Simulation summary

BaAl3Si (space group I4mm) by r2SCAN => flat-surface solar absorptance 42 %, plasmonic quality factor −ε_1/ε_2 at 250 nm 1.41, reflectance (250 nm) 69 %, T_vis (daylight, 10 nm thick film) 16 %, variation of reflectance R with polarisation at 250 nm 1 points, ω_p,mid/ω_p,max (principal values) 1
LuPd2Al (space group Fm-3m) by r2SCAN => flat-surface solar absorptance 31 %, plasmonic quality factor −ε_1/ε_2 at 633 nm 1.71, reflectance (633 nm) 75 %, T_vis (daylight, 10 nm thick film) 55 %
YCo2B2 (space group I4/mmm) by r2SCAN => flat-surface solar absorptance 48 %, T_vis (daylight, 200 nm thick film) 0.0 %, ω_p,mid/ω_p,max (principal values) 0.77
LiZn2Ge (space group Fm-3m) by r2SCAN => flat-surface solar absorptance 25 %, plasmonic quality factor −ε_1/ε_2 at 633 nm 0.36, reflectance (633 nm) 72 %, T_vis (daylight, 10 nm thick film) 9 %, variation of reflectance R with polarisation at 633 nm 0 points, ω_p,mid/ω_p,max (principal values) 1
Ba3AcGaSi7 (space group P-6m2) by r2SCAN => flat-surface solar absorptance 43 %, plasmonic quality factor −ε_1/ε_2 at 555 nm 0.00, reflectance (555 nm) 30 %, T_vis (daylight, 10 nm thick film) 51 %, variation of reflectance R with polarisation at 555 nm 4 points, ω_p,mid/ω_p,max (principal values) 1
1T-TaSe2 (space group P-3m1) by r2SCAN => flat-surface solar absorptance 55 %, T_vis (daylight, 200 nm thick film) 1 %, reflectance (633 nm) 49 %, plasmonic quality factor −ε_1/ε_2 at 633 nm 0.20, variation of reflectance R with polarisation at 633 nm 37 points
Sr2GeSiC6 (space group P-6m2) by r2SCAN => flat-surface solar absorptance 42 %, plasmonic quality factor −ε_1/ε_2 at 800 nm 0.82, reflectance (800 nm) 57 %, T_vis (daylight, 10 nm thick film) 45 %, variation of reflectance R with polarisation at 800 nm 48 points
BiSb2Te (space group P-3m1) by r2SCAN => flat-surface solar absorptance 27 %, plasmonic quality factor −ε_1/ε_2 at 350 nm 2.71, reflectance (350 nm) 82 %, T_vis (daylight, 10 nm thick film) 17 %, variation of reflectance R with polarisation at 350 nm 10 points
CoSbTe (space group Pmn2_1) by r2SCAN => flat-surface solar absorptance 49 %, plasmonic quality factor −ε_1/ε_2 at 532 nm 0.00, reflectance (532 nm) 52 %, T_vis (daylight, 10 nm thick film) 16 %
beta-PdZn (space group P4/mmm) by r2SCAN => flat-surface solar absorptance 32 %, plasmonic quality factor −ε_1/ε_2 at 633 nm 0.63, reflectance (633 nm) 62 %, T_vis (daylight, 10 nm thick film) 39 %
NaHg (space group Fd-3m) by r2SCAN => flat-surface solar absorptance 37 %, plasmonic quality factor −ε_1/ε_2 at 800 nm 1.33, reflectance (800 nm) 72 %, T_vis (daylight, 10 nm thick film) 21 %, variation of reflectance R with polarisation at 800 nm 0 points, ω_p,mid/ω_p,max (principal values) 1
RbSn2Sb2 (space group R-3m) by r2SCAN+rVV10 => flat-surface solar absorptance 57 %, plasmonic quality factor −ε_1/ε_2 at 633 nm 0.00, reflectance (633 nm) 41 %